formula, space group, method, cell volume per atom [Å³/atom]
Ti2NbCN2, P-3m1, r2SCAN meta-GGA, 10.1
Pd2Ga2Al, P-3m1, r2SCAN meta-GGA, 16.0